Calculated properties

* CaZnTa2N2O4 (I-42m): DFT (PBEsol) cell volume per atom 11.6 Å3/atom
* AuCu5 (P-62m): EAM (force field) cell volume per atom 12.8 Å3/atom